Calculated properties

formula  space group  method  cell volume per atom [Å3/atom]
V2CrNaO6  C2/c  DFT-PBE  11.9